Q: What does PBEsol give for ordered Ba0.5Sr1.5PtI (Pm)?
A: The mean atomic volume is 32.2 Å³/atom.

Task: estimate the PBEsol result for Al1 Ir2 Mn1 Y1 (I-4m2) (remark: not the ground state).
Answer: mean atomic volume 17.4 Å³/atom

Q: What does r2SCAN give for In2 S1 Sn1 (I-42d) (lattice fixed to that of In2SnSe)?
A: The average nearest-neighbour interatomic distance is 2.757 Å and the average of the 4 shortest interatomic distances from the S site is 2.730 Å.

Task: estimate the OFR2 result for Ti1 Zn1 (P4/mmm).
Answer: mean atomic volume 14.9 Å³/atom

Task: estimate the PBEsol result for Al5 Co1 (I4/mcm).
Answer: bulk modulus K 108 GPa

Q: What does PET-MAD-S 1.6 (machine-learned potential) give for Cu2 Sr1 Te2 (I4/mmm) (remark: doubtful: the cell is unstable against strain in DFT)?
A: The bulk modulus K is 51 GPa.

Task: estimate the r2SCAN result for cubic Li3Bi.
Answer: lattice parameter a 6.687 Å, theoretical density 5.104 g cm⁻³, average nearest-neighbour interatomic distance 2.896 Å and Bi–neighbour distance averaged over the 8 closest atoms 2.896 Å
Experiment gives Li3Bi (Fm-3m) a = 6.71 Å (DO_3) and a density of 4.98 g/cm³ (cubic).

Q: What does PET-OMAD-S (machine-learned potential) give for Mo1 Ta1 W2 (Immm)?
A: The mean atomic volume is 16.0 Å³/atom.